First-principles data

When Cu2MgSiS4 in #121 is calculated with r2SCAN+D3(BJ), the ΔHf is -0.91 eV atom⁻¹.
When MgZrN2 in R-3m (-2% biaxial strain in the (0001) plane) is calculated with r²SCAN, the computed lowest direct bandgap is 2.259 eV.
When BiAsSe in #12 (at 1.5 GPa) is calculated with r2SCAN+D3(BJ), the longest As bond length in the first coordination shell is 2.453 angstrom and the relative volume variation is -3.444 %.
When AlScLi2O4 in #121 is calculated with PBEsol, the ΔHf is -2.83 eV atom⁻¹.
We ran HSE12s+SOC on RuMo3 in #123 (on the lattice of Ta3Ru) and found that its electronic DOS in a window of about ±0.2 eV centered on the Fermi energy is 0.968 states/eV per atom and its average vF is 3.717 10⁵ m/s.
We ran MACE-MPA-0 (machine-learned potential) on Ru3PtAl4 in Pmmm (remark: without LO-TO splitting) and found that its ω_max(Γ) is 333 cm^-1.
When Pb3SnSTe3 in R3m (+1% uniaxial strain along [0001]) is calculated with HSE06, the computed band gap is 0.75 eV.
We ran SevenNet-0 (machine-learned potential) on Rh2Re in #63 (-2% biaxial strain in the (010) plane) and found that its elastic strain energy is 7.384 meV per atom and its mean in-plane stress (negative in compression) is -4.145 GPa.
We ran PBEsol on ordered Cd0.5Zn0.5Te in #160 (+6.75% shear strain between [1-100] and [0001]) (remark: without LO-TO splitting) and found that its ω_max(Γ) is 177 cm^-1.
We ran r²SCAN on Li5HF4 in #166 (+2% biaxial strain in the (0001) plane) and found that its low-frequency dielectric constant is 10.2.
When Al3InP3As in #25 is calculated with PBEsol, the low-frequency dielectric constant is 11.5.
We ran r²SCAN on SnSrF6 in #166 (remark: doubtful) and found that its directional harmonic mean hole mass ⟨1/mh*⟩⁻¹ is 2.718 m₀.
When zinc silicon nitride in #156 (at 6 GPa) is calculated with r²SCAN, the relative volume variation is -2.930 %.
When strontium titanate in #74 is calculated with r²SCAN, the ρ_calc is 5.114 g/cm³, the avg. NN distance rNN is 2.092 angstrom, the cell parameter a is 5.522 angstrom, the cell length b is 7.804 angstrom, the c-axis length is 5.530 angstrom and the mean Sr-site bond distance (CN = 8) is 2.722 angstrom. Experimentally, SrTiO3 (perovskite, Pm-3m) has a density of 5.12 g/cm³ (from unit-cell volume).
When Y6Zn4GaSn in C2/m is calculated with PBEsol, the ΔHf is -0.49 eV atom⁻¹.
We ran r²SCAN on PbKF3 in #59 (remark: doubtful) and found that its electron band mass is 0.80 m₀.